Simulation summary

We ran r²SCAN on orthorhombic La17ScZn17GeSi18 (space group Pmm2) and found that its magnetic moment is 0.00 μB/atom. When tetragonal SrAg6As2 (space group P4/mmm) is calculated with r²SCAN, the magnetic moment is 0.00 μB/atom.